Q: What does HSE06 give for the H_i-In_Hf complex in monoclinic HfO2 in P2_1/c (charge -1, spin 1/2, about C1 symmetry, nucleus: Hf with 7 O at 2.07 to 2.25 Å, 3.2 Å from the atom with the most spin) (remark: this charge is never the stable one)?
A: The net spin on the atom (in its Voronoi cell) is 0.160 electrons, the net s spin on the atom (in its PAW sphere) is 0.001 electrons, the net p spin on the atom (in its PAW sphere) is 0.003 electrons and the net d spin on the atom (in its PAW sphere) is 0.132 electrons.

Task: estimate the HSE06 result for Sc on Si's site next to Sc on Si's site in 4H-SiC in P63mc (4H polytype, charge -1, spin 1/2, on the quasi-cubic site of Si and the quasi-cubic site of Si, about C1 symmetry, nucleus: Si with 4 C at 1.81 to 1.89 Å, 1.81 Å from the atom with the most spin, mean of 2 alike).
Answer: net spin on the atom (in its Voronoi cell) 0.002 electrons, net s spin on the atom (in its PAW sphere) -0.003 electrons, net p spin on the atom (in its PAW sphere) -0.009 electrons and net d spin on the atom (in its PAW sphere) 0.011 electrons